DFT results

rev-vdW-DF2 predicts that the transition state for N diffusion into the stepped Ru(10-15) surface (1.0 × 10¹⁴ N atoms/cm², between the preferred adsorption site and the preferred site up to 2.15 Å below the surface) has a N height above the topmost atoms of the clean surface of -0.58 Å, a N–Ru NN distance of 1.81 Å and an AIM atomic charge q_N of -0.87 e. rev-vdW-DF2 predicts that N at a subsurface interstitial site of Rh(100) (6 N* per cell, areal density 10.4 nm⁻², weakest-binding one moved to its minimum-energy site 2.15–4.3 Å under the surface, other N* staying adsorbed) has a N height above the topmost atoms of the clean surface of -1.90 Å, a N–Rh NN distance of 1.93 Å, a d(N–N) to the nearest other atom of the adlayer of 2.85 Å and an AIM atomic charge q_N of -0.76 e.